Calculated properties

SiH2(NH2)-H(aq), prior to attack on the bond marked by the dash
functional: ωB97M-V/SMD//B3LYP-D4
Si-H Wiberg bond order (bond to the leaving group): 0.93
intrinsic atomic orbital charge on the central Si: 0.96 e
intrinsic atomic orbital charge on the leaving H: -0.17 e
HOMO energy: -9.718 eV
LUMO energy (may be a diffuse state): 1.285 eV

second transition state in the aqueous cleavage of the Si-H bond of SiH(NH2)2-H (a cluster model of hydrogen-rich nitride or polysilazane) by water, 3 further explicit waters, in pure water, associative path; at this point: 2 H transfers
functional: ωB97M-V/SMD//B3LYP-D4
Si-H Wiberg bond order (bond to the leaving group): 0.85
intrinsic atomic orbital charge on the central Si: 1.27 e
intrinsic atomic orbital charge on the leaving H: -0.23 e